When TiIr2 (Cmmm) is calculated with LDA, the mean density of states in a window of roughly ±0.2 eV centred on EF is 0.610 states/eV per atom.

When ordered Cs0.5K0.5NaTe (P-3m1) is calculated with r²SCAN, the hole effective mass (harmonic mean over directions) is 0.792 m₀.

We ran HISS on a (101) film of CdO (about 10 Å thick) and found that its calculated lowest direct bandgap is 2.842 eV.

We ran r²SCAN on a neutral Cu monovacancy in HfIrCu4 (F-43m) (24-atom supercell) and found that its mean outward displacement of first-shell atoms from the defect site is -0.090 angstrom and its largest displacement of a host atom is 0.108 angstrom.

When the (11-20) surface plane of TiTa2Mo6 (P-31m) (7.7 Å slab) is calculated with HSE12s, the work function is 4.1 eV.

We ran r²SCAN on CoNi2Au3Sn6 (C2/m) and found that its a is 12.75 angstrom, its lattice constant b is 4.121 angstrom, its c is 8.887 angstrom, its density is 10.53 g cm⁻³, its average distance from each atom to its closest neighbor is 2.616 angstrom and its β (conventional cell) is 92.25 degrees.

We ran mBEEF on a neutral N vacancy (next to 3 Mo, 1 Ta and 2 W) in TaWMo2N4 (C2) (24-atom cell, from the pure elements) (remark: doubtful: it includes the strain energy of another functional's geometry) and found that its formation enthalpy is 0.7 eV.

We ran mBEEF on a neutral Ir monovacancy (site 2 of 4) in V2Ir9Ni (P4/mmm) (48-atom supercell) and found that its mean density of states in a window of roughly ±0.4 eV centred on EF is 0.874 states/eV per atom.